DFT results

Compound & Case & Method & Remark & Result \\
\hline
amorphous SiO₂ with 4.1 OH/nm² & tricarbonyl(trimethylenemethane)ruthenium adsorbed on a full inhibitor layer of phenylphosphonic acid (bound by PhPO3H2 + OH* → PC6H6O3* + H2O; 3.4 per nm²), less one molecule per cell,, 1.45 nm² cell & transition-state theory on optB88-vdW//r2SCAN+rVV10 & not checked against measurements; one patch of a glass that a learned potential made; the slab has a lower form; with estimated vibrations & Arrhenius activation energy of molecular desorption at 250 °C 0.93 eV; log10 k_des (k_des in s⁻¹) for desorption of the intact molecule at 150 °C 6.5; log10 k_des (k_des in s⁻¹) for desorption of the intact molecule at 250 °C 8.6; log10 k_des (k_des in s⁻¹) for desorption of the intact molecule at 350 °C 10.0 \\
bare Ru(0001) & HfCl4 adsorbed on a full inhibitor layer of (dimethylamino)dimethyl(octyl)silane (bound by SiMe2(nOct)(NMe2) → SiC12H28N* + ½ H2; 1.9 per nm²), 1.57 nm² cell & optB88-vdW//r2SCAN+rVV10 & not checked against measurements; it binds more strongly between the inhibitors; the inhibitors move aside, over an unknown barrier & molecular adsorption energy (negative if bound) -0.92 eV \\